{"formula": "Sc5 Te8", "sg": "C2/m", "xc": "r2SCAN+rVV10", "remark": "metallic, and in good metals electrons carry most of the heat", "B/G ratio": 2.00, "longitudinal acoustic velocity [km/s]": 3.51, "S-wave velocity VS [km/s]": 1.92, "average sound speed v_avg [km/s]": 2.14, "characteristic Debye temperature Θ [K]": 205, "minimum lattice thermal conductivity [W m-1 K-1]": 0.42}